DFT results

- monoclinic Sr₂PtScO₆ (space group C2/m): r2SCAN meta-GGA resistivity times mean free path along worst axis 32.0 ×10⁻¹⁶ Ω m², spin polarisation of current -99 %
- tetragonal BaLaAu₄ (space group I-4m2): r2SCAN meta-GGA mean Bader charge (Ba) 1.35 e, mean Bader charge (La) 1.73 e, mean Bader charge (Au) -0.77 e
- rhombohedral ZrAu₄Ga₂ (space group R-3m): r2SCAN meta-GGA interband ε2 (0.5 eV) 104, interband ε2 (0.75 eV) 59, interband ε2 (1 eV) 39, interband ε2 (1.25 eV) 25, interband ε2 (1.5 eV) 16, interband ε2 (2 eV) 14
- CsInCl4 (space group I41/a): r²SCAN+rVV10 quadrupole coupling size (In) 30.0 MHz, highest NQR line (In) 5.01 MHz, field gradient Vzz (Cl) 16.6 ×10²¹ V/m², field gradient's asymmetry (Cl) 0.04, quadrupole coupling size (Cl) 32.8 MHz, highest NQR line (Cl) 16.4 MHz
- tetragonal YSe₂ (space group P4/nmm): r2SCAN meta-GGA wavelength (dip in reflectance) 480 nm, reflectance (dip in reflectance) 16 %
- ScAg2Sn (space group Pmmn): r2SCAN meta-GGA reflectance (450 nm) 47 %, reflectance (550 nm) 55 %, reflectance (633 nm) 58 %, reflectance (650 nm) 58 %
- tetragonal CrMnIr₂ (space group P4/mmm): r²SCAN with spin–orbit coupling orbital moments (spins along c, Cr) 0.024 μB, orbital moments (spins along c, Mn) 0.045 μB, orbital moments (spins along a, Cr) 0.055 μB, orbital moments (spins along a, Mn) 0.068 μB
- monoclinic CaGa₃Ge (space group Cm): r2SCAN meta-GGA nearest neighbours (Ga–Ge) 2.53 Å, nearest neighbours (Ga–Ga) 2.54 Å, nearest neighbours (Ca–Ge) 3.15 Å